Computed values

## Pca2₁ hafnium oxide (100)/I4̄ zinc thiogallate (100)
r2SCAN+rVV10 with HSE06 band edges results
valence band step from ZnGa₂S₄ to HfO₂: -1.83 eV
conduction band step from ZnGa₂S₄ to HfO₂: 0.641 eV